First-principles data

Calculations on a (112̄0)-oriented V₂CSn MAX phase surface (d_slab = 6.2 Å) with HISS yield a density of states within about 0.2 eV of the Fermi energy of 0.349 states/eV per atom.

Calculations on neutral antisite potassium on the cesium sublattice in CsKCdSn [Amm2] (calculated in a cell of 32 atoms) with HISS yield a computed maximum gap around the Fermi energy of 0.480 eV and a computed energy separation between the highest filled and lowest empty states of 0.480 eV.

Calculations on a (101)-oriented Ca₄SnP surface [P4/mmm] (d_slab = 12.3 Å) with r2SCAN+SOC yield a WF of 2.0 eV.

Calculations on N substituting for S (site 2 of 2) in Pt3S2Se2Te2 [P3m1] (1 in 8) with DFT (LDA) (remark: doubtful: it includes the strain energy of another functional's geometry) yield an energy of substitution of 3.1 eV.

With BEEF-vdW, we obtain for a tungsten substitutional on manganese in Heusler Co₂MnGa [Fm3̄m] (substitution level 1/8) an energy of substitution of 0.2 eV.

Calculations on a (110)-oriented BaYAgSe₃ surface [Cmcm] (d_slab = 4.0 Å) with vdW-DF3-opt2 (remark: doubtful: it includes the strain energy of another functional's geometry) yield a surface energy σ of 0.8 J/m2.

With DFT-HSE06, we obtain for neutral antisite bismuth on the silver sublattice (site 2 of 2) in LiAg₂BiCl₆ [R3] (calculated in a cell of 30 atoms) a computed maximum gap around the Fermi energy of 2.986 eV and a computed energy separation between the highest filled and lowest empty states of 2.986 eV.

With DFT-r2SCAN, we obtain for a (100)-oriented CdHg₄STe₄ surface [Imm2] (d_slab = 9.0 Å) a conduction band minimum below the vacuum level of 4.2 eV.